- rhombohedral GeLa₂O₆Pt (space group No. 148), keeping the La₂PtSiO₆ lattice: AM05 DOS within ~0.2 eV of EF 0.423 states/eV per atom